DFT results

formula, symmetry, method, g(EF) [per eV per atom]
V2ReRu, P4/mmm, r2SCAN, 0.84
FeTaTe4, Pmn21, r2SCAN+rVV10, 0.29
YMgO, Cmce, r2SCAN, 0.17
SrPt3Ag2, P6/mmm, r2SCAN, 0.31
NbPd4Al5, P4/mmm, r2SCAN, 0.33
Sc3Ag2Ga3, Cmcm, r2SCAN, 0.58
Ba3Sr8Ca3, C2/m, r2SCAN, 0.87
MgCoIn4, Pmma, r2SCAN, 0.34
Ti2TaIr, P42/mmc, r2SCAN, 0.68
BaCu2Zn5, Immm, r2SCAN, 0.49
LaFeAs2, Pmma, r2SCAN, 0.34
Mg4Rh7Sb6, Im-3m, r2SCAN, 0.26
Ti3ZnN, Pm-3m, r2SCAN, 0.61
Zr2TiIr3, Imma, r2SCAN, 0.43
Cs2MgU3O12, R-3m, r2SCAN, 0.55
Tl3Mg2SbTe6, C2/m, r2SCAN+rVV10, 0.49
TiBi4, Ibam, r2SCAN+rVV10, 0.57
AgSnP2Se6, C2, r2SCAN+rVV10, 0.38
YMgCo2Ni2, Imm2, r2SCAN, 0.43
Sc3MgN, Cm, r2SCAN, 0.67
CaPd4Al3, R-3m, r2SCAN, 0.37
NiTe2Se2, C2/m, r2SCAN+rVV10, 0.42
Hf2NbC3, P-3m1, r2SCAN, 0.25
BaMg6Bi4, I4/mmm, r2SCAN+rVV10, 0.44
La3CoBi, I4/mcm, r2SCAN+rVV10, 0.55
TbCoSn, Pnma, r2SCAN, 0.51
YBi2WO8, Cmmm, r2SCAN, 0.29
Ni12Al3Sb, P4/mmm, r2SCAN, 0.52
Hf2Pt9Al, P4/mmm, r2SCAN, 0.33
MgTi2Co2, P4/mbm, r2SCAN, 0.60
Ba3CaSn2O9, P-3m1, r2SCAN, 0.44
MnPd3Au2, Cmmm, r2SCAN, 0.33